Simulation summary

Hf2SiGe in Pmn21 was studied in DFT-r2SCAN, where its ρ equals 10.85 g cm⁻³, its average nearest-neighbour interatomic distance equals 2.621 Å, its a-axis lattice constant equals 3.830 Å, its b equals 6.930 Å, its unit cell dimension c equals 5.279 Å and its mean Si–neighbor distance (9 nearest neighbors) equals 2.720 Å.
ordered PtGa$_{0.25}$Al$_{0.75}$ in No. 123 was studied in DFT-PBEsol (remark: without LO-TO splitting), where its highest Γ-point phonon frequency equals 328 1/cm.